Crystal  System  Functional  Remark  Result
oxygen vacancy with incorporated nitrogen near the interface between amorphous SiO2 and the amorphous InGaZnO4 beneath it  in the amorphous InGaZnO4, 6.3 Å away from interface 2  HISS  one site in one model; the glass itself may hold the carrier; includes a wider rearrangement of the stack; an unsure charge correction; the same calculation in HSE06 missed its lab check  transition level above valence band of amorphous InGaZnO4 (+3/+2) 2.75 eV
N_O near the a-Al2O3/a-InGaZnO4 interface  in the amorphous InGaZnO4, 0.2 Å away from interface 1  HISS  one site in one model; includes a wider rearrangement of the stack; its depth differs with its charge; the same calculation in HSE06 missed its lab check  transition level above valence band of amorphous InGaZnO4 (+5/+4) 2.15 eV